Calculated properties

formula; space group; theory; net moment [μB per atom]
RbTaB2O6; R-3m, no. 166; DFT (r2SCAN); 0.00
B2 OsHf; -; DFT (r2SCAN); 0.00